Relaxed structures from a DFT study of the etch step CHF3(g) → CHF2 (on 1 P) + F (on 1 In) (CHF3 breaking its C-F bond) on bare InP(110)

They can include metastable forms and reference structures, such as a clean host or a free molecule. Learned potentials proposed many of the starting structures, and made any amorphous part.

A slab (CF3HIn30P30), relaxed in r2SCAN+rVV10 with the first 24 atoms held:
65
Lattice="12.4857 0 0 0 11.7716 0 0 0 25" pbc="T T F"
P 2.082 1.655 6
P 6.243 1.657 6.001
P 10.404 1.655 6
P 2.081 7.543 6.002
P 6.243 7.545 6.001
P 10.405 7.543 6.002
In 0 0.414 6.651
In 4.163 0.413 6.651
In 8.323 0.413 6.651
In 0 6.3 6.651
In 4.162 6.301 6.651
In 8.323 6.301 6.651
In 2.083 2.927 8.23
In 6.243 2.928 8.231
In 10.403 2.927 8.23
In 2.08 8.813 8.234
In 6.243 8.815 8.232
In 10.406 8.813 8.234
P 0 4.403 8.308
P 4.162 4.407 8.311
P 8.323 4.407 8.311
P 0 10.293 8.313
P 4.161 10.292 8.313
P 8.325 10.292 8.313
In 0.001 0.006 10.394
In 4.163 0.007 10.396
In 8.325 0.007 10.395
P 2.08 1.504 10.384
P 6.245 1.505 10.388
P 10.406 1.506 10.389
In 4.161 5.901 10.384
In 8.323 5.899 10.389
In 12.483 5.899 10.385
P 2.079 7.397 10.394
P 6.242 7.397 10.39
P 10.403 7.398 10.392
P 4.16 4.387 12.443
In 2.069 2.924 12.536
In 6.245 2.916 12.549
In 10.405 2.926 12.545
P 8.323 4.401 12.46
P 12.481 4.412 12.461
In 6.238 8.82 12.544
P 0.004 10.294 12.48
P 4.163 10.304 12.483
P 8.324 10.293 12.479
In 2.089 8.819 12.553
In 10.408 8.817 12.55
In -0.001 0.424 14.136
In 8.314 0.418 14.14
In 0.003 6.297 14.131
In 4.158 6.267 14.101
In 8.346 6.286 14.122
In 4.148 0.411 14.173
P 2.069 1.685 14.77
P 6.238 1.666 14.784
P 10.399 1.661 14.779
P 2.097 7.527 14.778
P 6.244 7.505 14.752
P 10.411 7.544 14.784
F 3.736 10.648 16.289
H 4.639 8.874 16.611
C 4.541 9.859 17.07
F 5.72 10.473 17.16
F 3.985 9.803 18.273

A slab (CF3HIn30P30), relaxed in r2SCAN+rVV10 with the first 24 atoms held:
65
Lattice="12.4857 0 0 0 11.7716 0 0 0 25" pbc="T T F"
P 2.082 1.655 6
P 6.243 1.657 6.001
P 10.404 1.655 6
P 2.081 7.543 6.002
P 6.243 7.545 6.001
P 10.405 7.543 6.002
In 0 0.414 6.651
In 4.163 0.413 6.651
In 8.323 0.413 6.651
In 0 6.3 6.651
In 4.162 6.301 6.651
In 8.323 6.301 6.651
In 2.083 2.927 8.23
In 6.243 2.928 8.231
In 10.403 2.927 8.23
In 2.08 8.813 8.234
In 6.243 8.815 8.232
In 10.406 8.813 8.234
P 0 4.403 8.308
P 4.162 4.407 8.311
P 8.323 4.407 8.311
P 0 10.293 8.313
P 4.161 10.292 8.313
P 8.325 10.292 8.313
In -0.001 0.011 10.393
In 4.161 0.01 10.39
In 8.323 0.01 10.392
P 2.08 1.509 10.389
P 6.242 1.509 10.391
P 10.403 1.508 10.39
In 4.163 5.9 10.388
In 8.323 5.896 10.391
In 12.483 5.897 10.384
P 2.079 7.395 10.392
P 6.244 7.396 10.389
P 10.403 7.396 10.392
In 2.079 2.942 12.535
In 10.402 2.926 12.547
P 4.165 4.408 12.465
P 8.322 4.406 12.469
P 12.479 4.408 12.461
In 6.242 8.813 12.549
In 10.404 8.815 12.55
P -0.001 10.293 12.473
P 4.159 10.287 12.46
P 8.323 10.294 12.473
In 6.242 2.926 12.551
In 2.078 8.811 12.553
In 4.162 0.39 14.134
In 8.32 0.414 14.136
In 12.484 0.414 14.134
In 4.16 6.302 14.125
In 8.322 6.301 14.127
In 12.483 6.298 14.123
P 2.082 1.667 14.751
P 6.235 1.653 14.78
P 10.403 1.657 14.782
P 2.078 7.535 14.782
P 6.241 7.541 14.779
P 10.404 7.54 14.779
F 3.847 10.65 16.33
F 1.786 10.562 17.027
C 2.993 11.044 17.322
H 2.978 0.361 17.38
F 3.416 10.492 18.453

A slab (CF3HIn30P30), relaxed in r2SCAN+rVV10 with the first 24 atoms held:
65
Lattice="12.4857 0 0 0 11.7716 0 0 0 25" pbc="T T F"
P 2.082 1.655 6
P 6.243 1.657 6.001
P 10.404 1.655 6
P 2.081 7.543 6.002
P 6.243 7.545 6.001
P 10.405 7.543 6.002
In 0 0.414 6.651
In 4.163 0.413 6.651
In 8.323 0.413 6.651
In 0 6.3 6.651
In 4.162 6.301 6.651
In 8.323 6.301 6.651
In 2.083 2.927 8.23
In 6.243 2.928 8.231
In 10.403 2.927 8.23
In 2.08 8.813 8.234
In 6.243 8.815 8.232
In 10.406 8.813 8.234
P 0 4.403 8.308
P 4.162 4.407 8.311
P 8.323 4.407 8.311
P 0 10.293 8.313
P 4.161 10.292 8.313
P 8.325 10.292 8.313
In 0.002 0.009 10.393
In 4.163 0.007 10.396
In 8.324 0.01 10.39
P 2.083 1.507 10.386
P 6.243 1.507 10.387
P 10.406 1.507 10.388
In 0.001 5.892 10.388
In 4.162 5.896 10.392
In 8.322 5.899 10.389
P 2.081 7.393 10.391
P 6.241 7.397 10.392
P 10.407 7.392 10.387
In 2.079 2.923 12.543
In 6.244 2.935 12.534
In 10.407 2.928 12.543
P 0.001 4.405 12.467
P 4.16 4.405 12.469
P 8.327 4.408 12.466
In 2.085 8.813 12.549
In 10.408 8.809 12.544
P 0.002 10.289 12.47
P 4.162 10.297 12.482
P 8.324 10.283 12.464
In 6.238 8.812 12.554
In 0.003 0.416 14.126
In 8.337 0.406 14.117
In 0.002 6.3 14.128
In 4.162 6.296 14.135
In 8.325 6.303 14.125
In 4.15 0.417 14.154
P 2.072 1.671 14.781
P 6.255 1.65 14.753
P 10.405 1.658 14.776
P 2.082 7.542 14.781
P 6.244 7.541 14.784
P 10.406 7.543 14.777
F 4.217 0.71 17.581
H 5.802 1.935 17.675
F 4.033 2.872 17.689
C 4.787 1.832 18.061
F 4.777 1.76 19.395
